Within r2SCAN+rVV10, Ti6NiAg3Al2 in I4mm, No. 107 (remark: doubtful: the cells may be in different spin or electronic states, so their differences needn't come from the stated change) is found to have a mixing enthalpy with respect to P4/mmm Ti3Ni2Al and P4/mmm Ti3Ag2Al of 53.42 meV per atom.

Ti6Ni3AgAl2 in I4mm was studied in r2SCAN (remark: doubtful: the cells may be in different spin or electronic states, so their differences needn't come from the stated change), where its mixing enthalpy with respect to P4/mmm Ti3Ni2Al and P4/mmm Ti3Ag2Al equals 47.70 meV per atom.